Calculated properties

tetragonal Ag2MgGeS4 [I-4, #82] was studied in r²SCAN, where its C16 equals 0.2 GPa.